Calculated properties

Compound	Symmetry	Case	Method	Result
MgSc2Ir	P4/mmm	+1% (110) biaxial strain, out-of-plane dimension fixed	HSE12s	calculated band gap 0.00 eV
Lu2SSe2	Immm	-	PET-OMat-S (machine-learned potential)	bulk modulus 46 GPa